According to HISS, an O vacancy in the near-interface region of Al-doped HfO$_{2}$/SiO$_{2}$ on Si(001) (2.3 Å into the amorphous SiO2 from interface 2, the first interface of SiO2 with HfO2, total charge 0, reaction: Si-Si + H2 → Si-H + H-Si) (remark: one path at one site in one model; an end point may not be fully relaxed; not checked against measurements) has an activation energy for the reverse reaction, E$_{a}$,r of 3.06 eV.
According to rev-vdW-DF2, the band of the Si-O stretch of O bonded to Mo and Si (mixed with the symmetric Mo-O stretch of O bonded to Mo; Mo-O stretch of O bonded to Mo and Si; one mode per cell) at the reacting site after the step O-SiMe3* + MoO2Cl2 → O-MoO2Cl* + SiMe3Cl (earlier: SiMe3(NMe2) binds at O-H and loses NMe2 as HNMe2) on α-cristobalite SiO$_{2}$(101) with a single-silanol density of 4.9 nm⁻² (1.6 nm² cell) (remark: such values missed their lab check in r2SCAN+rVV10; the product may have lower forms) has a harmonic frequency of 1023 cm-1.
At the DD-PBE0 on HSE06 geometries level, the $\mathrm{Ir_{Ge}}$ defect in tetragonal germania (charge 0, spin 1/2, about D2h symmetry, nucleus: Ir with 6 O at 1.94 to 1.97 Å, part of the defect and with the most spin) (remark: transition-metal guests' couplings missed their lab check; the orbital term is left out, and may be large; the isotropic part lacks core polarization) shows an anisotropic ¹⁹³Ir hyperfine constant b (A∥ = a + 2b) of -22.5 MHz.
According to rev-vdW-DF2 on r2SCAN+rVV10 geometries, single zirconium atom on free-standing monolayer 1H-MoS$_{2}$ with O in place of both S atoms of one column (remark: the same calculation in r2SCAN+rVV10 missed its lab check) has a transition-state energy relative to the isolated atom, for passage through the sheet of -1.81 eV and an energy relative to an adatom on the pristine sheet at the transition state for passing through of 1.59 eV.
According to DD-PBE0 on HSE06 geometries, F on O's site next to Zr on La's site in hexagonal La2O3 (space group P-3m1) (charge +1, spin 1/2, on the O site with 6 La at a mean 2.73 Å, about C1 symmetry, nucleus: F with 5 La at 2.62 to 2.92 Å and 2 O at 2.95 to 3.00 Å, part of the defect, 3.32 Å from the atom with the most spin) has a Fermi contact hyperfine constant for ¹⁹F of 11.8 MHz, an anisotropic hf coupling A$_{aniso}$ of ¹⁹F (A∥ = A$_{iso}$ + 2A_aniso) of 2.11 MHz and an atomic spin population (Voronoi partitioning) of 0.004 electrons.
At the optB86b-vdW on r2SCAN geometries level, vacancy-assisted Ir migration in niobium (space group Im$\bar{3}$m) (on Nb's site, paired with a vacancy of Nb) (remark: not checked against measurements) shows a migration energy for three-dimensional diffusion of 1.87 eV, an E$_{saddle}$,max (solute hops) − E$_{min}$ (solute–vacancy pair) of 1.87 eV and an E$_{b}$(solute–vacancy), with E$_{b}$ > 0 for attraction of 0.24 eV.
At the r2SCAN+rVV10 level, a single Bi adatom on Fe(100) (remark: this method missed its lab check on barriers) shows a lowest hopping diffusion barrier of 1.008 eV and an exchange-mechanism migration barrier of the adatom at the surface of 1.461 eV.
At the LAK on r2SCAN geometries level, an O atom (bonded to 4 Zn; 2.91 Å from the defect) at an O vacancy with one H 2.5 Å away (charge -1; as H on metal; the missing O was bonded to 2 In and 2 Zn; the metals nearest to the vacant site are In at 1.6 Å, In at 1.9 Å, In at 2.5 Å, Zn at 2.5 Å and Zn at 2.8 Å) in In-Ga-Zn oxide (amorphous, 5:1:6 metal atomic ratio) (remark: such values missed their lab check; a learned potential made the glass; it may ionize in a larger cell; metals trap two of the electrons, and in HSE06 such forms are almost never as stable as charge +1; includes a lasting rearrangement of the glass) shows a ¹⁷O quadrupole coupling C_Q (eQV_zz/h) of -1.22 MHz.
At the rev-vdW-DF2 level, an ordered monolayer of the thiol C11H24S (R-SH → RS* + ½ H2, R = undecyl) on adsorbate-free Rh(111) surface (5.36 molecules per nm², 1 per cell) (remark: this kind of calculation missed its lab check; such changes were mostly too negative) shows an overlayer-induced change in work function ΔW of -2.02 eV.
At the B3LYP-D4/C-PCM level, the second intermediate (IM2) in Si-N bond cleavage by H$_{3}$PO$_{4}$(aq) in silicon nitride modeled as the cluster SiF$_{3}$-N(SiH$_{3}$)$_{2}$ (1 further explicit water, etchant at 1 mol/L, associative path; at this point: adduct) shows a Si–N_LG distance (LG: leaving group) of 1.978 Å, a silicon–oxygen distance in the new bond of 1.661 Å and an entering group–reaction centre–leaving group bond angle of 86 deg.
At the DFT-HSE06 level, Al_ad on free-standing puckered single-layer GeS (remark: the same atoms are lower as another defect; such sites, shapes and spins missed their lab check) shows a spin magnetic moment per supercell, charge state -1 of 0.0 μB, a nearest-neighbour Al–S distance in charge state -1 of 2.42 Å, an Al atom height h relative to the outer atomic plane of the sheet at charge -1 of 1.44 Å and a Bader charge of the Al atom in charge state -1 of 0.97 e.
According to HSE06 on r2SCAN+rVV10 geometries, polar orthorhombic (Pca21) HfO2 with Er on 6.25% of the cation sites and compensating vacancies on 1.56% of the O sites (clamped to the polar phase's (001) plane at -2% biaxial strain, in its own lowest orientation, one quasi-random Hf30Er2O63 cell) (remark: not checked against measurements; 4f levels left out) has a top of the occupied states relative to that of the polar orthorhombic Pca2_1 film, anion-aligned of -0.09 eV and a ΔE$_{CBM}$ vs polar Pca21 film (anion alignment) of -0.02 eV.
According to DFT-HSE06, the $\mathrm{H_{i}}$-$\mathrm{Ti_{Si}}$ associate in β-silicon nitride (in its lowest form at each charge) (remark: not checked against measurements) has a relaxation volume for q = -1, E$_{F}$ at the VBM of 9.6 Å^3, a charge-state -1 relaxation volume, Fermi level pinned to the conduction band edge of 7.4 Å^3, a linear strain dependence of the formation energy under in-plane biaxial tension on (001), defect charge -1, Fermi level pinned at the valence band edge of -164 meV/%, a rate of change of the formation energy with uniaxial-stress tensile strain along [100], q = -1, Fermi energy at the valence band edge, lowest value over orientations of -100 meV/% and an upper limit over orientations of the formation energy vs. tensile strain slope, uniaxial stress along [100], charge -1, Fermi energy at the valence band edge of -14 meV/%.
According to DFT-r2SCAN, the F-decorated V_O near the interface between SiO$_{2}$ and GaN(1$\bar{1}$00) (0.7 Å into the amorphous SiO2 from interface 1) (remark: one site in one model; not checked against measurements) has a binding energy of F relative to a free F atom (positive if bound), charge state +1 before and after binding of 6.29 eV, a binding energy of F relative to a free F atom (positive if bound), charge state 0 before and after binding of 4.05 eV, a binding energy (BE) relative to gas-phase atomic F (E$_{F}$ − E$_{VBM}$ = 0 in GaN, positive means bound) of 6.29 eV, a F binding energy E$_{b}$ (free-atom reference, positive if bound, E$_{F}$ at GaN midgap) of 5.78 eV and an energy gain on capture of a neutral F atom from vacuum (Fermi level at the GaN conduction-band minimum, positive if exothermic) of 4.59 eV.
At the LAK on r2SCAN geometries level, an O atom (bonded to 3 Zn; to 4 Zn without the defect; 3.49 Å from the defect) at interstitial H (charge +1; as a hydroxyl; nearest metals Zn at 2.4 Å, Zn at 2.5 Å, Zn at 2.5 Å, Zn at 2.6 Å and Zn at 2.6 Å) in gallium zinc oxide (amorphous, 1 Ga per 5 Zn) (remark: such values missed their lab check; a learned potential made the glass) shows a ¹⁷O quadrupole coupling C_Q (eQV_zz/h) of 3.87 MHz.
At the DFT-r2SCAN level, the $\mathrm{Nb_{Ga}}$ defect in ordered Ga$_{0.25}$Al$_{0.75}$P (space group P$\bar{4}$3m) (an ordered alloy) (remark: the spin is unsure) shows a number of unpaired electrons per defect of charge +2 of 0.0, a number of unpaired electrons per defect of charge +1 of 1, a number of unpaired electrons per defect of charge 0 of 2, a Nb site-projected magnetic moment inside the PAW augmentation sphere, defect charge +1 of 0.71 μB and a Nb site-projected magnetic moment inside the PAW augmentation sphere, defect charge 0 of 1.32 μB.
According to rev-vdW-DF2//r2SCAN+rVV10, the reaction PH3(g) + Cl* → PH2* + HCl(g) (exchange with a surface group; the molecule's H atom bonds to the surface group's Cl atom, and the rest of the molecule stays on the surface) at a surface Ga atom on otherwise clean GaAs(001) with the α variant of the centred 4×4 reconstruction (a neighbouring As bears H, the dimer is the middle one of its block, 1.28 nm² cell) (remark: not checked against measurements) has an adsorption energy prior to reaction, negative for binding of -0.69 eV, a reaction energy from separated reactants to separated products of 0.60 eV and a reaction energy to the adsorbed product state, referenced to the separated reactants, before desorption of 0.72 eV.
At the BEEF-vdW on rev-vdW-DF2 geometries level, an ordered monolayer of the amine C4H11N (R-NH2 → RNH2*, R = butyl) on adsorbate-free RuO$_{2}$(110) (3.4 molecules per nm², 2 per cell) (remark: not checked against measurements; r2SCAN+rVV10's magnetism here may be an artefact) shows a work function of the bare surface of 5.78 eV.
At the DFT-r2SCAN level, the $\mathrm{Au_{B}}$ defect in Al$_{7}$BN$_{8}$ (space group Cm) (an ordered alloy) shows a nearest-neighbour Au–N distance, charge state +2 of 2.08 Å, an Au dopant offset from the lattice site at q = +2 of 0.23 Å, a nearest-neighbour Au–N distance, charge state -1 of 2.18 Å, an Au dopant offset from the lattice site at q = -1 of 0.16 Å, a nearest-neighbour Au–N distance, charge state -2 of 2.24 Å and an Au dopant offset from the lattice site at q = -2 of 0.17 Å.
According to HISS, Si on Hf's site near the interface of HfO2 on Si(001) (2.9 Å into the amorphous HfO2 from interface 2, the lower (001) face of Si against HfO2, at a site bonded to 6 O) (remark: one site in one model; shallow levels aren't counted; includes a wider rearrangement of the stack) has a stable charge q for E$_{V}$ ≤ E$_{F}$ ≤ E$_{C}$ of Si of 0.00 e.
At the r2SCAN with semicore states level, an O atom (bonded to 2 In and 1 Ga at 1.87 to 2.16 Å) in In-Ga-Zn oxide (amorphous, 5:1:3 metal atomic ratio) (defect-free, quenched sample 6) (remark: such values missed their lab check; a learned potential made the glass) shows a ¹⁷O quadrupole coupling C_Q (eQV_zz/h) of 5.50 MHz.
According to ωB97M-V/SMD//B3LYP-D4, Si–Ge bond oxidation by aqueous H$_{2}$O$_{2}$/NH$_{3}$ in the SiH(GeH$_{3}$)(OH)-GeH$_{3}$ cluster model of SiGe (3 further explicit waters, etchant at 1 mol/L, its parts already together, multistep oxidation) (remark: this method missed its lab check) has a ΔG$_{RC}$ relative to isolated reactants (T = 25 °C) of 20.5 kJ/mol, a ΔG‡(TS1) vs. separated reactants (Si–O formation + H transfer, 25 °C) of 37.0 kJ/mol, a G$_{rel}$ of the intermediate (adduct, 25 °C, separated reactants as reference) of 29.1 kJ/mol, a G$_{rel}$ of TS2 (Ge–O formation, Si–Ge and O–O scission, H-transfer, 25 °C, zero at isolated reactants) of 47.1 kJ/mol and a Gibbs free energy change from the separated reactants to the product complex at 25 °C of -431.9 kJ/mol.
At the harmonic transition-state theory on rev-vdW-DF2 level, the surface reaction IrH(PF$_{3}$)$_{4}$(ads) → IrH(PF$_{3}$)$_{3}$(ads) + PF$_{3}$(ads) on CO-covered Ir(111) (5.6 CO per nm²) (1.61 nm² cell) (remark: this method missed its lab check on clean surfaces' barriers; no saddle was found on the path) shows a base-10 logarithm of the per-site reverse rate constant in s⁻¹ at 300 °C and unit coverages of -17.8 and a base-10 logarithm of the reaction probability per incident gas molecule at 300 °C, if not blocked by the layer of -8.5.
According to r2SCAN with half a core hole, an O atom (neighbours Zn at 1.95 Å (which has 5 O), In at 2.02 Å (5 O), In at 2.34 Å (6 O); 1.89 Å from the defect) at an O vacancy (charge +2; the missing O was bonded to 3 In and 1 Ga; nearest metals In at 2.1 Å, In at 2.5 Å, In at 2.5 Å, Ga at 2.8 Å and Ga at 3.7 Å) in amorphous In-Ga-Zn oxide (In:Ga:Zn = 3:2:1) (1 eV broadening, energy scale calibrated to ZnO's measured peak) (remark: such values missed their lab check; a learned potential made the glass) has an O K-edge absorption onset at a cross section of 0.25 Mb of 530.49 eV, an intensity-weighted mean energy of the O K-edge absorption (528–548 eV) of 538.23 eV, an energy of the 1st of 3 peaks in the oxygen K-edge X-ray absorption spectrum of 532.9 eV, an E$_{peak}$ (O K-edge XAS, 2nd of 3 peaks) of 538.9 eV and an O K-edge XAS peak energy E$_{peak}$ (3rd of 3) of 543.1 eV.
According to r2SCAN on HSE06 geometries, the $\mathrm{K_{Al}}$ defect in wurtzite aluminum nitride (charge -1, spin 1/2, about Cs symmetry, nucleus: Al with 4 N at 1.88 to 1.90 Å, 3.2 Å from the atom with the most spin, mean of 2 alike) has a ²⁷Al quadrupolar coupling constant of 2.21 MHz and an atomic spin population (Voronoi partitioning) of -0.001 electrons.
At the binary-encounter-Bethe (BEB) theory on G0W0 levels//ωB97X-D3(BJ) level, gaseous SnO (name: tin monoxide) (remark: not checked against measurements) shows an electron energy at the ionization cross section maximum of 66 eV.
At the HSE06-D3(BJ)//r2SCAN+rVV10 level, the reaction O-ZnMe* + H2O → O-Zn(OH)* + CH4 (co-reactant's ligand exchange; following O-H* + ZnMe2 → O-ZnMe* + CH4; the grafted Zn is bonded to two O of the surface) on non-crystalline InGaZnO$_{4}$ bearing 6.9 surface OH groups per nm² (1.16 nm² cell) (remark: one patch of a glass that a learned potential made) shows a vacuum-aligned lowest empty level of the slab after reaction and purge of any gaseous product of -3.09 eV.
According to DFT-r2SCAN, an O vacancy near the interface of amorphous La2O3 on amorphous HfO2 (0.4 Å into the amorphous HfO2 from interface 2, at a site bonded to 3 Hf + 1 La) (remark: one site in one model; shallow levels aren't counted; a lower structure may be missing) has a thermodynamically stable charge state with E$_{F}$ at the valence band maximum of amorphous La$_{2}$O$_{3}$ of 2 e and a thermodynamically stable charge state for E$_{F}$ at the a-La$_{2}$O$_{3}$ CBM of -2 e.
At the DFT-r2SCAN level, a Ga atom (bonded to 5 O; to 4 O without the defect; 2.49 Å from the defect) at interstitial H (charge +1; as a hydroxyl; nearest metals Zn at 2.5 Å, Ga at 2.5 Å, Ga at 2.5 Å, Ga at 2.6 Å and Zn at 2.8 Å) in gallium zinc oxide (amorphous, 1 Ga per 1 Zn) (remark: such values missed their lab check; a learned potential made the glass; includes a lasting rearrangement of the glass) shows a ⁷¹Ga quadrupolar coupling constant C_Q of 23.9 MHz and a η$_{Q}$ of 0.77.
At the DFT-r2SCAN level, an In atom (bonded to 5 O; 2.62 Å from the defect) at interstitial H (charge +1; as a hydroxyl; nearest metals Zn at 2.4 Å, In at 2.6 Å, In at 2.7 Å, In at 2.8 Å and In at 3.4 Å) in In-Ga-Zn oxide (amorphous, 3:1:1 metal atomic ratio) (remark: not checked against measurements; a learned potential made the glass; without the cell's charged background, about 0.2 eV higher per unit of positive charge; with the core hole its sign may differ) shows an In 1s binding energy shift without final-state effects, relative to the In average in the defect-free film of 0.22 eV and a ΔE$_{B}$(In 1s, initial state) with respect to the same site in the defect-free cell of 0.25 eV.
At the DFT-r2SCAN level, a Ga atom (bonded to 5 O; 3.80 Å from the defect) at interstitial H (charge -1; as a hydroxyl; nearest metals Ga at 2.6 Å, In at 2.7 Å, Ga at 2.8 Å, Ga at 2.9 Å and Ga at 3.2 Å) in indium gallium oxide (amorphous, 1 In per 5 Ga) (remark: not checked against measurements; a learned potential made the glass; metals trap two of the electrons, and in HSE06 such forms are almost never as stable as charge +1; includes a lasting rearrangement of the glass; without the cell's charged background, about 0.2 eV higher per unit of positive charge; with the core hole its sign may differ) shows a Ga 1s binding energy shift without final-state effects, relative to the Ga average in the defect-free film of -0.28 eV and a ΔE$_{B}$(Ga 1s, initial state) with respect to the same site in the defect-free cell of 0.21 eV.
According to DFT-HSE06, a vanadium-on-Ga substitution in CuAu-I Ga$_{0.5}$Al$_{0.5}$As (an ordered alloy) (remark: less sure for a partly filled d or f shell; this method missed its lab check) has a (−1/0) acceptor level above the valence band of 1.42 eV and a (−1/0) acceptor level below the conduction band of 0.42 eV.